formula  case  method  length of the defect's H-H bond from a single-k-point calculation in a supercell of 64 sites [angstrom]
zinc-blende gallium arsenide  defect pair of interstitial H and interstitial H, charge 0, Cs but nearly D2d symmetry  HSE06 at r²SCAN's lattice  0.754